CuBr-IV [P4/nmm]; r2SCAN+D4; density 5.51 g/cm³; energy above competing phases 55 meV/atom; vs lab value: CuBr (F-43m): density 5.1 g/cm³
SmCuO2 [R-3m]; DFT (r2SCAN); density 6.18 g/cm³; energy above competing phases 34 meV/atom
NaCdBi [Pnma]; r2SCAN+rVV10; density 6.78 g/cm³; energy above competing phases 14 meV/atom; cohesive energy 1.99 eV/atom; states at Fermi level 0.03 per eV per atom
Rb2(N3)Br [R-3m]; DFT (r2SCAN); density 2.72 g/cm³; energy above competing phases 26 meV/atom; cohesive energy 3.62 eV/atom
Y5Pt3 [Pnma]; DFT (r2SCAN); density 8.64 g/cm³; cohesive energy 5.75 eV/atom; states at Fermi level 0.902 per eV per atom
spinel Lu2CdSe4; r2SCAN+rVV10; density 6.80 g/cm³; energy above competing phases -5 meV/atom; cohesive energy 4.75 eV/atom; vs lab value: density 6.7 g/cm³ (spinel)
La2Br [P-3m1]; r2SCAN+rVV10; density 5.40 g/cm³; cohesive energy 4.29 eV/atom; states at Fermi level 0.515 per eV per atom
MoSI [F-43m]; DFT (r2SCAN); density 5.90 g/cm³; cohesive energy 4.01 eV/atom
ThCoSi [I4_1md]; DFT (r2SCAN); density 9.16 g/cm³; energy above competing phases 58 meV/atom; cohesive energy 5.73 eV/atom; states at Fermi level 0.68 per eV per atom
K2NaLi2Bi4 [I4/mmm]; r2SCAN+rVV10; density 6.31 g/cm³; cohesive energy 2.28 eV/atom; states at Fermi level 0.262 per eV per atom
AcAgBi2 [P4/nmm]; r2SCAN+rVV10; density 10.42 g/cm³; energy above competing phases -35 meV/atom; cohesive energy 3.70 eV/atom; states at Fermi level 0.29 per eV per atom
Rb8Ag2PbBi5 [P1]; r2SCAN+rVV10; density 5.47 g/cm³; cohesive energy 2.19 eV/atom; states at Fermi level 0.19 per eV per atom
FeB-type HfSi [Pnma]; DFT (r2SCAN); density 10.14 g/cm³; energy above competing phases -84 meV/atom; cohesive energy 6.37 eV/atom; states at Fermi level 0.19 per eV per atom; vs lab value: density 10.28 g/cm³ (X-ray)
CsIrS2 [P-3m1]; DFT-PBE; density 6.99 g/cm³; energy above competing phases 16 meV/atom; cohesive energy 4.17 eV/atom
BeIn2I4 [P2_1]; r2SCAN+rVV10; density 4.90 g/cm³; cohesive energy 2.71 eV/atom
ZrRuTe [F-43m]; r2SCAN+rVV10; density 8.61 g/cm³; energy above competing phases -61 meV/atom; cohesive energy 5.89 eV/atom
Li6CuSi2 [R-3m]; DFT (r2SCAN); density 1.86 g/cm³; energy above competing phases 57 meV/atom; cohesive energy 2.73 eV/atom; states at Fermi level 0.23 per eV per atom
perovskite LiNiH3; DFT (r2SCAN); density 3.43 g/cm³; energy above competing phases -19 meV/atom; cohesive energy 2.93 eV/atom; states at Fermi level 0.14 per eV per atom
Ag2IF·H2O [P21]; r2SCAN+D4; density 5.68 g/cm³; energy above competing phases -23 meV/atom
Si9Sb [I-4m2]; r2SCAN+rVV10; density 2.94 g/cm³; energy above competing phases 131 meV/atom; cohesive energy 4.48 eV/atom; states at Fermi level 0.27 per eV per atom
CaTi2S4 [P-1]; DFT (r2SCAN); density 3.08 g/cm³; energy above competing phases 52 meV/atom; cohesive energy 5.15 eV/atom; states at Fermi level 0.20 per eV per atom
LaVTcB6 [Imm2]; DFT (r2SCAN); density 6.39 g/cm³; energy above competing phases 44 meV/atom; cohesive energy 6.38 eV/atom; states at Fermi level 0.39 per eV per atom
Nd6Ti8O25 [Cmc2_1]; DFT (r2SCAN); density 5.66 g/cm³; energy above competing phases 45 meV/atom; states at Fermi level 0.00 per eV per atom
Cs2LiPS4 [C2]; DFT (r2SCAN); density 2.92 g/cm³; energy above competing phases 14 meV/atom; cohesive energy 3.47 eV/atom
PbAuSe [P213]; DFT (r2SCAN); density 10.69 g/cm³; energy above competing phases 185 meV/atom; cohesive energy 3.19 eV/atom; states at Fermi level 0.19 per eV per atom
Bi2ScO4Br [P4/mmm]; DFT (r2SCAN); density 7.64 g/cm³; energy above competing phases 32 meV/atom; cohesive energy 4.71 eV/atom
Ag2VO4 [I-42m]; r2SCAN+rVV10; density 5.52 g/cm³; energy above competing phases 81 meV/atom; cohesive energy 4.56 eV/atom; states at Fermi level 0.34 per eV per atom
BiAlCl6 [P-1]; r2SCAN+rVV10; density 3.39 g/cm³; energy above competing phases 5 meV/atom; cohesive energy 3.30 eV/atom
thallium tellurite [P-3m1]; DFT (r2SCAN); density 6.81 g/cm³; energy above competing phases 55 meV/atom; cohesive energy 3.43 eV/atom
Be(N3)Cl [P2/c]; DFT (r2SCAN); density 1.88 g/cm³; energy above competing phases 310 meV/atom; cohesive energy 4.29 eV/atom
MgNbN2 [R-3m]; DFT (r2SCAN); density 5.78 g/cm³; cohesive energy 5.65 eV/atom; states at Fermi level 0.30 per eV per atom
ZnF2 [I4/m]; DFT (r2SCAN); density 4.03 g/cm³; energy above competing phases 51 meV/atom; cohesive energy 3.62 eV/atom; vs lab value: ZnF2 (P42/mnm): cohesive energy 3.63 eV per atom (heats of formation); ZnF2 (tetragonal, P42/mnm): density 4.84 g/cm³